DFT results

Hg$_2$Sn$_2$SeTe$_3$ (space group I4/mmm); DFT-r2SCAN; calculated E$_{gap}$ 0.00 eV
Al$_2$In$_3$P$_3$Sb$_2$ (space group Imm2), -0.5% uniaxial strain along [100]; DFT-r2SCAN; cell volume per atom 26.9 Å3/atom
As$_2$SO$_2$ (space group C2), +3% biaxial strain in the (001) plane; HSE12; calculated direct band gap 4.370 eV
VBBiO (space group P4/nmm); DFT-PBEsol; cell volume per atom 14.8 Å3/atom
CrVCaB$_6$ (space group Imm2), +1.6% biaxial strain in the (001) plane; DFT-HSE06; DOS near E$_F$ (about ±0.2 eV) 0.296 states/eV per atom; E$_{strained}$ − E$_{unstrained}$ 6.689 meV atom⁻¹; mean in-plane stress (negative in compression) 7.035 GPa
Sc$_4$Sr$_3$O$_9$ (space group R3), on the lattice of Sr3Lu4O9; DFT-r2SCAN; average electron effective mass 0.70 m0
Sn$_3$Se$_2$Te (space group P2/m), on the lattice of Ge3Se2Te; DFT-r2SCAN; calculated E$_{gap}$ 0.00 eV
NiPt (space group Pmmn); DFT-PBEsol; cell volume per atom 12.9 Å3/atom